DFT results

r²SCAN run on Sc₂MgSe₃ in Immm finished: imaginary part of the interband dielectric function at 0.5 eV = 13, imaginary part of the interband dielectric function at 0.75 eV = 12, imaginary part of the interband dielectric function at 1 eV = 12, imaginary part of the interband dielectric function at 1.25 eV = 11, imaginary part of the interband dielectric function at 1.5 eV = 4.8, imaginary part of the interband dielectric function at 2 eV = 1.7
r²SCAN run on LiBa2AlO4 in P21/m finished: energy separation ΔE to the next valence band = 0.07 eV
r²SCAN run on RhZrHf in P4/mmm finished: principal component of the electric field gradient at the hafnium site = 8.28 ×10²¹ V/m², EFG asymmetry parameter η at the Hf site = 0.00, absolute value of the nuclear quadrupole coupling constant of hafnium = 674 MHz, frequency of the uppermost Hf NQR line = 145 MHz, principal component of the electric field gradient at the zirconium site = 2.83 ×10²¹ V/m², EFG asymmetry parameter η at the Zr site = 0.00
r2SCAN+rVV10 run on LiMgSeI in R3m finished: E above hull = 62 meV/atom, cohesion energy = 3.26 eV per atom, ρ_calc = 3.46 g/cm³, E_form (SOC) = -1.349 eV per atom
HSE06 run on InNiO₃ in R3c finished: magnitude of the largest Ni magnetic moment within atomic spheres = 1.21 μB
r2SCAN+rVV10 run on VSbSe in C2/m finished: DOS(EF) (with SOC) = 0.40 per eV per atom
r2SCAN+U run on Co₂Li₆OF₁₁ in P1 finished: mh* (12° from a*) = 20 m0, mh* (15° from b) = 44 m0
r2SCAN+rVV10 run on Rb₃BP₂ in C2/c finished: formation energy per atom = -0.54 eV per atom